Crystal & Space group & System & expt. & Functional & Calculated band gap Eg [eV] \\
\hline
BiSbSe₂Te & - & two-dimensional crystal, bilayer, parallel stacking, Se over Te & - & PBE0@PBE & 1.46 \\
MoS2 & - & sheet, two layers, turned 180°, S over S & - & r²SCAN+rVV10 & 1.66 \\
tetragonal Co₃Ta & I4/mmm & - & - & PW91 & 0.00 \\
monoclinic N₂OSiTi & Cc & - & - & DFT (PBE) & 2.45 \\
Sn2Ge2SSe2Te & Pm & 2 + 2 superlattice & - & PBE0 & 1.45 \\
trigonal SSe₂TeZn₄ & P3m1 & (1,1) superlattice & - & HSE06@PBE & 1.28 \\
indium monoselenide (InSe) & - & two-dimensional crystal & - & HSE06 hybrid DFT & 2.49 \\
NbOS & - & two-dimensional crystal & - & DFT-LDA & 0.00 \\
rutile niobium dioxide & P4₂/mnm & - & NbO2 (I41/a): band gap = 0.88 eV & DFT (PBEsol) & 0.00 \\
titanium diselenide (TiSe₂) & - & two-dimensional crystal, 2L, θ = 180°, Se atop Se & - & SCAN & 0.00 \\
GaInSeTe & - & two-dimensional crystal, 2L, θ = 180°, Te atop In & - & PBE+D3(BJ) & 1.05 \\
trigonal AsCd₂Cl & P3m1 & - & - & PBEsol0 & 0.00 \\
hexagonal CNTa₂ & P6̄2m & (2,2) superlattice & - & r2SCAN meta-GGA & 0.00 \\
monoclinic GeScSiV & Pm & (1,1) superlattice & - & WC & 0.00 \\
trigonal CdMgS₄Zn₂ & P3m1 & (1,1) superlattice & - & mBJ & 3.28 \\
monoclinic AlAsGaP & Pm & (1,1) superlattice & - & HSE06 hybrid DFT & 2.05 \\